zinc-blende gallium arsenide (F-43m, #216), vacancy–Te defect pair (Vac_Ga–Te_As), charge -1, spin 1/2, about Cs symmetry, nucleus: As with 4 Ga at 2.45 to 2.48 Å, 4.06 Å from the atom with the most spin, mean of 2 alike by hybrid DFT (HSE06) (remark: sensitive to the k-mesh) → C_Q(⁷⁵As) 13.6 MHz, electric field gradient asymmetry parameter 0.56, net spin within the atom's Voronoi cell 0.047 electrons, l = 0 projected spin population in the atom's PAW sphere 0.001 electrons, p-orbital spin population in the atom's PAW sphere 0.028 electrons